Simulation summary

[r²SCAN] Pd5NiP(111) surface (P4/mmm): work function = 4.88 eV
[GGA-PBEsol] Fe2AsP (P21/m), (10-1) surface: work function = 5.09 eV
[GGA-PBEsol] HfOs3B (Pm-3m), (110) surface: work function = 4.82 eV
[r²SCAN] AlCo4La(010) surface (Cmmm): work function = 2.94 eV
[r²SCAN] HfN(01-12) surface (R-3m): work function = 3.41 eV; vs expt.: HfN (Fm-3m): work function = 3.7 eV
[r²SCAN] Ni2Pd16B3 (C2/m), (010) surface: work function = 4.48 eV
[r2SCAN+D4] YSbSe(111) surface (P4/nmm): work function = 3.88 eV
[r²SCAN] Co2RuBe3 (C2/m), (110) surface: work function = 4.79 eV
[r²SCAN] CuRhTa(130) surface (Cmcm): work function = 4.35 eV
[r²SCAN] L21 GaFeCo2(210) surface: work function = 4.28 eV
[r²SCAN] C15 Ni2Y(100) surface, ISPIN = 1: work function = 3.23 eV
[r²SCAN] epsilon1-Cu3Ge(201) surface: work function = 4.59 eV; vs expt.: Cu3Ge (ε1, orthorhombic, Pmmn): work function = 4.47 eV (film, epitaxial on c-plane sapphire, average, calibrated against HOPG, KPFM)
[r²SCAN] Fe3Mo2Si(110) surface (P4332): work function = 4.35 eV
[r²SCAN] Ta3O(11-20) surface (R-3c): work function = 4.34 eV
[r²SCAN] ordered PtIn1.5Al0.5(201) surface (Ibam): work function = 4.44 eV
[r²SCAN] VRu3Si2 (P-3m1), (0001) surface: work function = 4.50 eV